Al₃PdSc₃Si₂ in P6̄2m, #189, (101̄0)-oriented surface, 11.4 Å thin film / r2SCAN+D3(BJ) / surface energy 1.71 J/m²
B₂NP in P4̄m2, #115, (100)-oriented surface, 7.2 Å thin film / BEEF-vdW / surface energy 1.37 J/m²
InYSe₃ in P2₁/m, #11, (010)-oriented surface, 14.5 Å thin film / DFT (PBEsol) (remark: doubtful: the cells may differ in a second way, such as a distortion that only some of them made, so their differences needn't come from the stated change) / surface energy 0.49 J/m²
aluminum antimonide in P4₂/mnm, #136, (001)-oriented surface, 10.9 Å thin film / HSE06 hybrid DFT / surface energy 0.53 J/m²
AgSrBa₂ in Pnma, #62, (100)-oriented surface, 12.7 Å thin film / r2SCAN+SOC (remark: doubtful: it includes the strain energy of another functional's geometry) / surface energy 0.46 J/m²
Mg3Sc4Cu in P4/mmm, (110) surface, 4.6 Å film / r2SCAN meta-GGA / surface energy 1.13 J/m²
CrB-type yttrium monosilicide, (001)-oriented surface, 17.1 Å thin film / MACE-MPA-0 (machine-learned potential) / surface energy 1.31 J/m²
GaInNAs in R3m, #160, (112̄0)-oriented surface, 5.6 Å thin film / r2SCAN+D3(BJ) / surface energy 0.64 J/m²